Computed values

revM11 run on CsPbI3 in Cmcm finished: calculated E_gap = 7.65 eV
optPBE-vdW run on (110) Mg2Y3Au2AgIn surface in Amm2, 3.8 Å thick finished: calculated E_gap = 0.00 eV